DFT results

Task: estimate the ωB97X-D3(BJ) result for gaseous CoOI2⁺ (quintet, rearranged, cation of: diiodooxocobalt).
Answer: lowest Hirshfeld atomic spin density among the I atoms 0.52 and highest Hirshfeld-partitioned spin population at a single I center 0.58